Calculated properties

* Ga₂Te₃ in I4₁md, tellurium-site antimony (Sb_Te) (2-fold site), 1 in 18: DFT (PBEsol) (remark: doubtful: the moment doesn't fit the electron count, so bands are partly filled on this k-mesh) calculated maximum bandgap in the neighbourhood of the Fermi energy 0.459 eV, calculated E_gap (HOMO-LUMO) 0.000 eV [experiment: undoped Ga2Te3 (sphalerite, F-43m): band gap 1.35 eV (298 K)]
* ZrO2 in Pca21, Ba substituting for Zr, 1 in 16: HSE12s+SOC calculated maximum bandgap in the neighbourhood of the Fermi energy 5.705 eV, calculated E_gap (HOMO-LUMO) 5.705 eV [experiment: undoped ZrO2 (phase not stated): band gap 5.8 eV]
* InCrS₃, sulfur-site chlorine (Cl_S) (next to 1 Cr and 2 In) in a sheet, 1 in 12: MS0 calculated maximum bandgap in the neighbourhood of the Fermi energy 0.858 eV, calculated E_gap (HOMO-LUMO) 0.716 eV
* SiO₂ in P6₃22, silicon-site selenium (Se_Si), 1 in 12: hybrid DFT (HSE06) calculated maximum bandgap in the neighbourhood of the Fermi energy 4.850 eV, calculated E_gap (HOMO-LUMO) 4.850 eV [experiment: undoped SiO2 (α-quartz, P3121): band gap 8.9 eV]